At the r²SCAN level, the (010) surface of Ti3Sn (space group Cmcm) (outermost layer Sn, subsurface Ti) shows a mean tensile surface stress (τ11 + τ22)/2 of 1.1 N/m.
At the r2SCAN with HSE06 band edges level, Mn on Sc's site in Y2ScInS6 (space group R3) shows a 300 K emission peak width (FWHM) for capture of a CBM electron by the 0 charge state of 0.41 eV.
According to r²SCAN, S on a lattice site adjacent to Ge on a lattice site in c-Si has a lowest energy found relative to the nearest-neighbour configuration for defects 3.85 Å apart in charge state +2 of 0.08 eV, a lowest energy found relative to the nearest-neighbour configuration for defects 4.52 Å apart in charge state +2 of 0.09 eV and a lowest energy found relative to the nearest-neighbour configuration for defects 5.45 Å apart in charge state +2 of 0.08 eV.
According to r2SCAN+rVV10 with HSE06 band edges, a Ge-on-P antisite defect in Sr2AlGeP (space group P2_1/m) has a number of unpaired electrons in the 0 charge state of 1 and a number of unpaired electrons in the -1 charge state of 0.00.
According to r²SCAN, a neutral vacancy on the Sn sublattice in ErPdSn (space group P-62m) (Sn-rich) (remark: ends as Pd on Sn's site beside a vacancy of Pd) has an energy of formation with atoms fixed at their unrelaxed positions of 2.53 eV and a net magnetic moment change without the 4f contribution of 0.0 μB.
According to PBE0, S on O's site next to interstitial O in monoclinic HfO2 (space group P21/c) (remark: S_O–O_i(+6) has rearranged away from the named sites; S_O–O_i(+6) may not be converged; S_O–O_i(+4) has rearranged away from the named sites) has a (4+/6+) CTL above the VBM of 1.25 eV.
At the r²SCAN level, the (110) surface of Ba2InTaO6 (space group Fm-3m) (ending in 2 O over Ba2InTaO2) shows an energy of filled surface states above the top of the valence band of 0.47 eV, an empty surface state depth below EC of 2.42 eV and a mean tensile surface stress (τ11 + τ22)/2 of 0.0 N/m.
At the r2SCAN+rVV10 level, the (1-11) surface of C30H28CuN8O6S2 (space group P-1) (outermost layer H (out of C2H2), subsurface H (out of CH), O, half a plane of C4H6, H, C (out of CH), H, H2N, C2H (out of C2H2) and C, from the bulk band edges) shows an IP of 5.75 eV.
According to r²SCAN, a self-trapped hole in SrLaMgTaO6 (space group Pc) has a polaron stabilization energy of 0.72 eV, a level energy relative to the VBM (E − E_VBM) of 1.86 eV and a strain energy of the distorted lattice of 1.14 eV.
At the r2SCAN with HSE06 band edges level, a H interstitial defect in α-PbO2-type MgF2 (in the growth that favours it most) shows a defect formation energy ΔHD,q (q = +1, EF = EV) of -3.34 eV, a defect formation energy ΔHD,q (q = 0, EF = EV) of 3.79 eV and a defect formation energy ΔHD,q (q = -1, EF = EV) of 10.69 eV.
According to r2SCAN with HSE06 band edges, F replacing O in CaSeO4 (space group I4_1/a) (in equilibrium with the phases into which the crystal would decompose) has a defect formation energy at mid-gap of 1.17 eV.
At the r²SCAN level, the (10-14) surface of MgSnF6 (space group R-3) (ending in half a plane of F over half a plane of F and MgSnF2) shows a displacement of surface fluorine atoms away from the middle of the slab of 0.07 Å.